DFT results

| Compound | Symmetry | Case | Method | Result |
|---|---|---|---|---|
| CdInAlSe₄ | I4̄ | - | an optimally tuned hybrid with spin-orbit coupling | computed E_gap 2.74 eV |
| PtRh₂O₄ | Pmmn | - | r2SCAN | mass density 9.51 g/cm³; E_hull (compound itself excluded from the hull) 118 meV per atom; atomization energy per atom 4.69 eV/atom; DOS(E_F) 0.44 per eV per atom |
| Mn₂Fe₅As₄ | P4mm | - | r2SCAN | mass density 6.81 g/cm³; E_hull (compound itself excluded from the hull) 30 meV per atom; atomization energy per atom 3.93 eV/atom; DOS(E_F) 0.52 per eV per atom |
| Li₃LuP₂ | P3̄m1 | - | r2SCAN | cell volume per atom 15.4 Å3/atom |
| Fe₂WO₆ | Fdd2 | - | r2SCAN+U | mass density 6.26 g/cm³; E_hull (compound itself excluded from the hull) 155 meV per atom |
| LaZnSb | P4/nmm | compare: mixture | PBEsol | V_0 (PBEsol) 25.11 Å3/atom; PBEsol formation energy -0.619 eV/atom |
| CoGa₃O₆ | P1̄ | - | r2SCAN+U | ΔH_f -1.88 eV/atom |
| Dy₅Ge₃As | P6₃/mcm | - | PBE | mass density 8.41 g/cm³; E_hull (compound itself excluded from the hull) 94 meV per atom; DOS(E_F) 0.29 per eV per atom |
| LiNiO₂ | I4₁/a | - | r2SCAN+U | maximum atomic magnetic moment μ_max 0.99 μB; volume magnetization μ_0M 0.00 T; FM stabilisation energy against the most favourable competing order -3 meV per magnetic atom |
| Nb₂FeC | P6₃/mmc | - | r2SCAN | maximum atomic magnetic moment μ_max 2.73 μB; volume magnetization μ_0M 0.44 T; modulus of the electron spin polarization P(E_F) 10 %; FM stabilisation energy against the most favourable competing order 12 meV per magnetic atom |
| Lu2Co9Pt7 | P4/mmm | - | PBEsol | cell volume per atom 13.4 Å3/atom |
| Cu₂NiO₃ | C2/m | - | r2SCAN | ΔH_f -0.81 eV/atom |
| LuMgAu | P6̄2m | - | r2SCAN | B_0 83 GPa |
| GaSi₂As | I4̄2d | - | HSE06 | cell volume per atom 21.6 Å3/atom |
| aeschynite-type YFeWO₆ | - | - | r2SCAN+U | mass density 6.75 g/cm³; E_hull (compound itself excluded from the hull) -20 meV per atom |
| SrNiOsO₆ | P312 | element: Li | r2SCAN+U | V_avg for Li intercalation 2.84 V; Li intercalation capacity 61 mAh/g |